Formula & Space group & Case & Method & Remark & Result \\
\hline
reaction Hf(N(CH3)2)N* → Hf(N(CH3)2)* + N* on Hf/N-terminated HfN(100) & - & - & RPBE//rev-vdW-DF2 & the program warned about an electronic state; the saddle has no imaginary mode on a rigid slab; the top lies below the separated reactants or products & E$_{TS}$ − E$_{IS}$, with the adsorbed reactant as initial state 2.65 eV \\
CCHCHC* dissociation to CHCHC* + C* over the Si-terminated C54-TiSi$_2$(111) slab & - & - & harmonic transition-state theory on optB88-vdW//rev-vdW-DF2 & the same calculation in rev-vdW-DF2 missed its lab check on barriers; the surface itself rearranges; a much lower path may exist & log10 k$_{fwd}$ (s⁻¹) at 200 °C 1.4; log10 k$_{fwd}$ (s⁻¹) at 300 °C 3.5; log10 k$_{fwd}$ (s⁻¹) at 400 °C 4.9; base-10 logarithm of the per-site reverse rate constant in s⁻¹ at 300 °C and unit coverages 1.8 \\
Al & Fm-3m & F trapped at a vacancy, vacancies in equilibrium, under 1 bar of F2, if no compound forms & r2SCAN+rVV10 on rescaled r2SCAN geometries & not checked against measurements; beyond the dilute limit, so only a formal value & base-10 logarithm of the solid solubility of fluorine at 100 °C in atoms per matrix atom 30.1; base-10 logarithm of the solid solubility of fluorine at 400 °C in atoms per matrix atom 15.3; base-10 logarithm of the solid solubility of fluorine at 800 °C in atoms per matrix atom 8.5 \\
the gas-phase reaction TaCl3 → TaCl2 + Cl & - & - & a collision-limit estimate on CCSD(T)//PBE0-D3(BJ) & not checked against measurements; a ground state's spin is unsure & log10 of the upper-bound first-order rate constant (s⁻¹) in the high-pressure limit at 200 °C -34.4; log10 of the upper-bound first-order rate constant (s⁻¹) in the high-pressure limit at 300 °C -25.6; log10 of the upper-bound first-order rate constant (s⁻¹) in the high-pressure limit at 400 °C -19.3 \\
solid In(iPr-guan)(NMe2)2 & - & molecular crystal, P21/c symmetry, primitive-cell Z = 4, hypothetical structure with the Ga analogue as template & PBE0-D4//rev-vdW-DF2 & the same calculation in rev-vdW-DF2 missed its lab check on differences between like compounds; the real compound may be bridged, and far less volatile & energy of sublimation in the static-lattice approximation 98.9 kJ/mol; approximate solid-to-gas enthalpy change at 298 K (static energy change − 2RT) 93.9 kJ/mol; dispersion component (D4) of the static energy of sublimation 109.4 kJ/mol \\
Sn-doped t-HfO$_2$ (P42/nmc, 6.25% Sn on cation sites) & - & zero pressure, one Hf$_{30}$Sn$_2$O$_{64}$ SQS & r2SCAN & the same calculation in r2SCAN+rVV10 missed its lab check; the tetragonal cell has distorted in this method & energy relative to the polar orthorhombic Pca2_1 phase 69.4 meV per formula unit \\
hydrolytic Si–O cleavage facilitated by aqueous F⁻ in a Si(OH)$_2$F-OSiH$_3$ cluster representing SiO$_2$ & - & 1 M etchant, 3 more waters treated explicitly, associative channel & ωB97M-V/C-PCM//B3LYP-D4 & this method missed its lab check; the change with temperature is unreliable & log10 k (Eyring, per bond, k in s⁻¹, 80 °C, 1 M etchant) 5.8 \\
butanal adsorbed on amorphous SiO2 with 4.1 Si-CH3 per nm² & - & non-dissociative adsorption, θ = 0.69 nm⁻² & RPBE-D3//r2SCAN+rVV10 & not checked against measurements; one small patch, and a learned potential made the glass; at best metastable, as a reacted form is lower in r2SCAN+rVV10 & adsorption energy, defined as E(adsorbate/surface) − E(surface) − E(free adsorbate) -0.57 eV \\
(111) slab in vacuum with 3 cation layers cleaved from bulk cubic HfO$_2$ (space group P$\bar{4}$3m) & - & clean surface, symmetry-constrained & r2SCAN+rVV10 & not checked against measurements; keeps its phase only while its symmetry is held & mean cation Bader charge Q$_B$ in cation layer 1 from the higher-vacuum-level side 2.67 e; mean cation Bader charge Q$_B$ in cation layer 2 from the higher-vacuum-level side 2.69 e; mean cation Bader charge Q$_B$ in cation layer 3 from the higher-vacuum-level side 2.68 e \\
Si & - & substitutional Bi paired with H at an interstitial site, charge 0, C3v symmetry, local vibrational mode: the highest of 2, mainly a stretch of Si-H & PBEsol at r2SCAN's lattice & - & harmonic frequency calculated in the 64-atom host supercell with one k-point 1665 cm⁻¹ \\
amorphous Zr$_2$Al$_2$O$_7$ network & - & one H2O molecule, most favorable site in one cell, center to nearest glass atom 1.93 Å before insertion, shortest contact after insertion 1.76 Å for H–O & rev-vdW-DF2 on r2SCAN+rVV10 geometries & not checked against measurements; a learned potential made the glass; for the intact gas, which may also react with the glass & insertion energy (from the gas phase, negative when bound) 0.21 eV \\
gaseous BrNO⁻ & - & doublet, in loosely held pieces, anion of: nitrosyl bromide & ωB97X-D3(BJ) & - & net Hirshfeld charge on the N atom -0.04 e; net Hirshfeld charge on the O atom -0.09 e; net Hirshfeld charge on the Br atom -0.87 e; Hirshfeld spin population on the N atom 0.65; Hirshfeld spin population on the O atom 0.35; Hirshfeld spin population on the Br atom 0.00 \\
tetragonal P42/nmc Hf$_{0.5}$Zr$_{0.5}$O$_2$ with Mg and W substituting 3.12% and 3.12% of the cations, respectively & - & zero pressure, one Hf$_{15}$Zr$_{15}$MgWO$_{64}$ SQS & r2SCAN+rVV10 & not checked against measurements; the cell is held, and may deform if free & mean optical dielectric constant 4.92 \\
OH/NH-covered β-Si$_3$N$_4$(0001), with 6.0 OH nm⁻² and 6.0 NH nm⁻² & - & reaction O-H* + RuO4 → O-RuO3(OH)*, simulation cell cross-section 1.50 nm² & optB88-vdW//r2SCAN+rVV10 & r2SCAN+rVV10 missed its lab check on barriers; the slab has a lower form & E$_a$ from the adsorbed state 1.19 eV; TS energy relative to separated reactants 0.73 eV \\
the gas-phase dissociative ionization e⁻ + Ir(O)H2 → IrH2⁺ + O + 2 e⁻ & - & - & CCSD(T)//ωB97X-D3(BJ) & not checked against measurements; a large triples correction & 0 K thermochemical threshold energy 13.29 eV \\
isolated system of one neutral argon atom and one neutral bismuth atom & - & lowest electronic state found, relative to the separated-atom limit & scalar-relativistic CCSD(T) & not checked against measurements; lacks spin-orbit coupling, which matters here & interatomic potential at 1 Å 194.3 eV; interatomic potential at 1.1 Å 132.9 eV; interatomic potential at 1.2 Å 92.15 eV; interatomic potential at 1.3 Å 64.23 eV; interatomic potential at 1.4 Å 44.85 eV; interatomic potential at 1.5 Å 31.37 eV \\
reaction SnCl$_3$I(g) + e⁻ → SnCl$_2$I⁺(g) + Cl⁻(g) + e⁻ & - & - & B2GP-PLYP-D3(BJ)//ωB97X-D3(BJ) & not checked against measurements & 0 K thermochemical threshold energy 8.18 eV \\
AlCp(N(CH$_3$)$_2$)2(ad) → Al(N(CH$_3$)$_2$)2(ad) + Cp(ad) on CoAl(110) (Al/Co-terminated) & - & - & harmonic transition-state theory on RPBE//rev-vdW-DF2 & - & base-10 logarithm of the per-site reverse rate constant in s⁻¹ at 300 °C and unit coverages 9.1; base-10 logarithm of the reactive sticking coefficient at 300 °C -0.9 \\
an isolated pair of neutral P and As atoms & - & lowest electronic state found & scalar-relativistic r2SCAN & - & ε$_{HOMO}$(R = 1.8 Å) -7.09 eV; ε$_{HOMO}$(R = 2 Å) -7.06 eV \\
orthorhombic CaGa & Cmcm & r2SCAN-relaxed structure, a < c < b & PBEsol & the lattice has imaginary phonons at 295 K in one or more functionals & ballistic conductance per unit area across the (001) plane 0.316 ×10¹⁵ S/m²; ballistic conductance per unit area across the (100) plane 0.613 ×10¹⁵ S/m²; ballistic conductance per unit area across the (010) plane 0.230 ×10¹⁵ S/m²; ballistic conductance per unit area across the (110) plane 0.593 ×10¹⁵ S/m²; ballistic conductance per unit area across the (101) plane 0.503 ×10¹⁵ S/m²; ballistic conductance per unit area across the (011) plane 0.324 ×10¹⁵ S/m² \\
amorphous multicomponent oxide with In, Ga and Zn cations in a mole ratio of 2:1:2 & - & O atom (bonded to 1 In, 1 Ga and 2 Zn; 2.76 Å from the defect) at interstitial H (charge -1; as H on metal; nearest metals Zn at 1.6 Å, Zn at 1.7 Å, Ga at 2.8 Å, Zn at 3.3 Å and Ga at 3.3 Å) & r2SCAN & such values missed their lab check; a learned potential made the glass; usually not the lowest form at this charge & electric quadrupole coupling constant C_Q of the O-17 nucleus 3.11 MHz; quadrupolar asymmetry 0.82 \\
the gas-phase ligand exchange Ru(C2H5)Cp(CO)2 + SiH3N(CH3)2 → Ru(N(CH3)2)Cp(CO)2 + SiH3CH2CH3 & - & - & ωB97X-D3(BJ) & - & ΔS$_{rxn}$ at 298 K and 1 bar -9.9 J/(mol K); ZPE correction to ΔH$_{rxn}$ -2.8 kJ/mol \\
gas-phase reaction V(NtBu)(NH2)3 → V(NtBu)(NH2)2 + NH2 & - & - & a collision-limit estimate on ωB97M(2)//PBE0-D3(BJ) & not checked against measurements & log10 of the upper-bound first-order rate constant (s⁻¹) in the high-pressure limit at 200 °C -18.1; log10 of the upper-bound first-order rate constant (s⁻¹) in the high-pressure limit at 300 °C -11.7; log10 of the upper-bound first-order rate constant (s⁻¹) in the high-pressure limit at 400 °C -7.1 \\
added nitrogen atom in amorphous Ta$_4$N$_5$ & - & averaged over supercells, no ZPE correction & r2SCAN & not checked against measurements; the glass itself settled at a site, which makes this unsure; a most stable site has a host atom moved to another place, and a lower one may have been missed; a learned potential made the glass & energy of solution per solute atom at the most favorable site with respect to gas-phase N$_2$ -1.82 eV \\
low-density amorphous InGaZnO$_4$ (4.75 g/cm³) & - & H atom (of a hydroxyl; nearest O at 0.972 and 2.34 Å; its O has In at 2.20 Å (which has 4 O), In at 2.25 Å (5 O), In at 2.34 Å (6 O)) at interstitial H (charge +1; as a hydroxyl; nearest metals In at 2.5 Å, In at 2.6 Å, In at 2.7 Å, Zn at 2.9 Å and Ga at 3.2 Å) & r2SCAN & such values missed their lab check, which had only other elements; a learned potential made the glass & C_Q(²H) 0.283 MHz; quadrupolar asymmetry 0.02 \\
conversion of Rh(CH$_2$CHCH$_2$)(CO)$_2$(g) + 1/4 O$_2$(g) into Rh(s) + 5/6 CH$_3$CHCH$_2$(g) + 5/2 CO(g) & - & - & ωB97M(2) with measured sublimation enthalpies & the same calculation in ωB97M-V missed its lab check & reaction enthalpy at 298 K -0.41 eV \\
dissociative electron ionisation of an isolated AlS molecule (products: Al, S⁺, 2 e⁻) & - & - & r2SCAN-D4//ωB97X-D3(BJ) & not checked against measurements & 0 K thermochemical threshold energy 14.77 eV \\
diamond-cubic Ge & Fd-3m & Au on Ge's site, net spin 0 μB at charge +1 and 1 μB at charge 0 & HSE06 & the spin is unsure; such values missed their lab check & luminescence band width at 0 K for capture of an electron by the defect with charge +1 0.05 eV \\
4H-SiC & P63mc & Cl on C's site next to a vacancy of Si, 4H polytype, charge 0, spin 1/2, on the hexagonal site of C and the quasi-cubic site of Si, about C1 symmetry, nucleus: C with 3 Si at 1.79 to 1.80 Å, 3.37 Å from the atom with the most spin & HSE06 & - & A(¹³C) principal value (smallest in magnitude) 14.1 MHz; ¹³C hyperfine tensor eigenvalue with the second-largest absolute value 14.2 MHz; principal ¹³C hyperfine coupling constant of largest magnitude 50.5 MHz; part of the ¹³C hyperfine constant a$_{iso}$ due to core-electron spin polarization -13.6 MHz \\
clean (101) facet of anatase-phase TiO$_2$ & - & ordered monolayer of the phosphonic acid C12H27O3P (R-PO(OH)2 → RPO3H* + H*, R = dodecyl, H* on a surface anion), 3.45 molecules per square nanometre, with 2 in the computational cell & r2SCAN+rVV10 on rev-vdW-DF2 geometries & not checked against measurements & energy change per molecule on reaction of the gas with the uncoated surface (negative if energy is released) -3.28 eV \\
gas-phase reaction Ir(MeCp)(CO)2 + NH3 → Ir(NH2)(CO)2 + MeCpH & - & - & ωB97M-V//PBE0-D3(BJ) & not checked against measurements; the saddle lies below the separated products; the barrier from the reactants' complex may be much higher & ΔH‡ (298 K), one step, relative to separated reactants 126.3 kJ/mol; one-step Gibbs free energy barrier at 298 K and 1 bar relative to the separated reactants 173 kJ/mol; one-step Gibbs free energy barrier at 500 K and 1 bar relative to the separated reactants 206 kJ/mol; one-step Gibbs free energy barrier at 700 K and 1 bar relative to the separated reactants 239 kJ/mol \\
(110) surface of MgF$_2$ & - & reaction Mg* + 2 F* + SiH4(g) → Mg vacancy + MgHF(g) + SiH3F(g) at a top Mg atom (originally bonded to 5 F), 1.58 nm^2 surface supercell & ωB97M-V//r2SCAN+rVV10 & r2SCAN+rVV10 missed its lab check on which materials etch & overall ΔE per removed atom 6.40 eV \\